DFT results

Within DFT-PBEsol, the Au-Ag-Zn compound Au2AgZn (space group P4/mmm, No. 123) is found to have a lowest optical phonon at the zone centre (negative if imaginary) of 66.02 cm⁻¹.